First-principles data

| compound | system | theory | remark | quadrupole coupling C_Q of ¹⁷O [MHz] |
|---|---|---|---|---|
| amorphous In-Ga oxide (In:Ga = 2:1) | O atom (bonded to 1 In and 2 Ga; 3.30 Å from the defect) at an O vacancy (charge 0; the missing O was bonded to 2 In and 1 Ga; nearest metals Ga at 1.6 Å, In at 1.9 Å, In at 2.6 Å, Ga at 3.1 Å and In at 3.6 Å) | HSE06 on r2SCAN geometries | such values missed their lab check; a learned potential made the glass | 5.19 |